Computed values

## TlNaI2 (R3m)
TASK results
calculated E_g^dir: 4.762 eV

## Hf2CSi (P63/mmc)
mBEEF results
cell volume per atom: 15.1 Å³ per atom

## SiGe (Pmma), at 3 GPa
DFT-PBEsol results
calculated bandgap: 0.21 eV
measured: Si0.5Ge0.5 (alloy, amorphous): optical gap = 1.43 eV (film, hydrogenated a-Si,Ge:H, about 50 at.% Ge, magnetron sputtered, Tauc plot)

## B1 strontium monoxide, +0.75% uniaxial strain along [001]
DFT-r2SCAN results
theoretical density: 4.960 g cm⁻³
average nearest-neighbor distance ⟨d_NN⟩: 2.581 Å
shortest Sr nearest-neighbour distance: 2.581 Å
longest Sr–neighbour distance in the first coordination sphere: 2.604 Å
average lateral strain: -0.153 %
measured: unstrained SrO (rock-salt, Fm-3m): density = 5.1 g/cm³

## Ga2SSeTe (Cm)
PET-OMat-S+D3(BJ) (machine-learned potential) results
bulk modulus B: 31 GPa

## Sn2Pb2Se2STe (Pmmm)
r2SCANh results
remark: doubtful: the cell and its end members may not have kept one structure
mixing energy relative to Pb2Sn2Se3Te and Pb2Sn2S3Te in the Pmmm structure: 0.661 meV atom⁻¹

## GaNiAs (F-43m)
DFT-HSE06 results
remark: doubtful: it includes the strain energy of another functional's geometry
E_form: -0.33 eV atom⁻¹

## AlGa2P2As (I-4m2), -0.75% biaxial strain in the (001) plane
DFT-PBEsol results
cell volume per atom: 20.9 Å³ per atom